According to HSE, the (110) facet of PdNi3B2 (space group Fmm2, no. 42) (7.5 Å thick film) (remark: doubtful: the cells may differ in a second way, such as a distortion that only some of them made, so their differences needn't come from the stated change) has a DOS within ~0.2 eV of E_F of 0.304 states/eV per atom.
At the r²SCAN level, a neutral vacant magnesium site (Va_Mg) (next to 4 S) in Mg2Zn2S3Se (space group Pm, no. 6) (32 atoms/cell) shows a total magnetic moment per cell of 1.923 μB and a max. atomic spin moment m_s of 0.280 μB.
According to r²SCAN, the (100) surface of HgZn4Te5 (space group Imm2) (6.5 Å film) has a valence band maximum below the vacuum level of 5.40 eV.
According to rMS-RPBEl, a neutral vacant nitrogen site (Va_N) (site 2 of 5) in Ga2B3N5 (space group Cm, no. 8) (vs. pure elements, 30 atoms/cell) (remark: doubtful: it includes the strain energy of another functional's geometry) has a formation enthalpy of 2.36 eV.
According to HSEsol, a (10-10) slab of Li3LaAs2 (~11 Å thick) has an electron affinity χ of 3.50 eV.
At the r2SCAN+D3(BJ) level, a neutral hydrogen interstitial (H_i) in HfMoAs (space group P31m, no. 157) (vs. pure elements, 27 atoms/cell) shows a formation enthalpy of -0.09 eV.
According to SevenNet-l3i5 (machine-learned potential), Mn3CuO4 (space group Fmmm, no. 69) has a bulk modulus B of 94 GPa.
According to vdW-DF2, Ta2CuAl5 (space group P4/mmm, no. 123) has a DOS within ~0.4 eV of E_F of 0.527 states/eV per atom.
According to r²SCAN, a neutral vacant boron site (Va_B) in BaAg2BSe4 (space group I-42m, no. 121) (32 atoms/cell) has a mean outward NN displacement Δr around the defect of -0.038 angstrom and a maximum host-atom displacement Δr_max of 0.094 angstrom.
According to r2SCAN+rVV10+SOC, a lithium dopant on a zinc site (Li_Zn) (site 4 of 4) in Be2Zn4SeTe5 (space group Cm, no. 8) (sublattice concentration 1/12) (remark: doubtful: it includes the strain energy of another functional's geometry) has a substitution energy of -0.28 eV.
At the HISS level, a two-dimensional structure of ordered PdSe0.5S1.5 (space group Pc, no. 7) (2 ML) shows a valence band maximum below the vacuum level of 6.09 eV.
According to r²SCAN, a copper dopant on a ruthenium site (Cu_Ru) in Nb6RuIn (space group Pm-3, no. 200) (sublattice concentration 1/4) has a cell length a of 5.216 angstrom, a mean dopant–neighbour distance over the 12 closest atoms of 2.901 angstrom and a lattice volume change on a per-atom basis of -0.109 %.
At the r2SCAN+rVV10 level, the (001) facet of NbMoSi (space group Pnma, no. 62) (12.0 Å thick film) shows a DOS within ~0.2 eV of E_F of 0.751 states/eV per atom.
According to r²SCAN, a neutral Pd vacancy (9-fold site) in GdPdIn (space group P31m) (27-atom cell) has a DOS within ~0.4 eV of E_F of 0.588 states/eV per atom, a degree of spin polarisation around E_F of -1.25 %, a total magnetic moment per cell of 67.62 μB and a max. atomic spin moment m_s of 7.228 μB.
At the HLE16 level, Au substituting for W in tetragonal WO3 (space group P4/ncc) (1 in 8) (remark: doubtful: the moment doesn't fit the electron count, so bands are partly filled on this k-mesh) shows a total magnetic moment per cell of 1.116 μB and a max. atomic spin moment m_s of 0.829 μB.
At the LDA level, Te substituting for Se (3-fold site) in Co4InSe8 (space group I-4m2) (1 in 16) shows a DOS within ~0.4 eV of E_F of 0.708 states/eV per atom.